DFT results

cubic Li1 Na1 Se1 [#216] was studied in DFT-PBE, where its Li2Se–Na2Se mixing energy (Fm-3m endmembers as reference) equals 59.99 meV/atom.